1. ScInGaAlS₆ in R3: PW91 (remark: doubtful: it includes the strain energy of another functional's geometry) formation energy per atom -1.06 eV per atom
2. Cs₂TiF₆ in P3̄m1: WC (remark: doubtful: it includes the strain energy of another functional's geometry) formation energy per atom -3.28 eV per atom
3. InScGa₂O₆ in R3: PBE (remark: doubtful: it includes the strain energy of another functional's geometry) formation energy per atom -2.13 eV per atom
4. AgAsO₂ in C2: r²SCAN (remark: doubtful: it includes the strain energy of another functional's geometry) formation energy per atom -0.91 eV per atom